DFT results

compound & space group & case & functional & result \\
\hline
Ti$_{2}$Pt$_{2}$NiCuAl$_{2}$ & P$\bar{4}$m2, tetragonal & - & HSE06 & softest optical mode frequency at q = 0 (negative if unstable) 30.77 cm-1 \\
SrPb$_{2}$SnTe$_{4}$ & P2/m, monoclinic & using the CaPb$_{2}$SnTe$_{4}$ cell parameters & r2SCAN & theoretical minimum direct band gap 0.786 eV \\
TaMo$_{4}$ & I4/mmm, tetragonal & - & HSE12s & V/N 16 A^3/atom \\
Zr$_{4}$AlN$_{3}$ & Pm$\bar{3}$m, cubic & - & PBEsol & Poisson's ratio (Voigt–Reuss–Hill average) 0.262; aggregate compressional wave velocity V$_{P}$ 7.074 km s⁻¹; S-wave velocity of the polycrystalline material 4.016 km s⁻¹; Debye temperature Θ$_{D}$ from the average sound velocity 554.5 K \\